- Ca$_{3}$BAsO$_{3}$ [P6$_{3}$/mmc, hexagonal]: PET-OMAD-S+D3(BJ) (machine-learned potential) B$_{0}$ 70 GPa
- ZnTiN$_{2}$ [I$\bar{4}$2d, tetragonal]: SG4 effective mass of electrons 0.69 m_0
- YPd [Cmcm, orthorhombic], uniaxially strained by -1.2% along [010]: r2SCAN meta-GGA density of states N(E) averaged over approximately E$_{F}$ ± 0.2 eV 0.641 states/eV per atom, mean magnitude of the group velocity on the Fermi surface 4.994 10⁵ m/s, E$_{strain}$ 0.807 meV/atom, stress along the uniaxial loading direction (positive for tension) -1.084 GPa
- LaAgO [P4/nmm, tetragonal]: SevenNet-0 (machine-learned potential) frequency of the lowest Γ-point optical mode (negative values denote imaginary frequencies) 32.87 cm^-1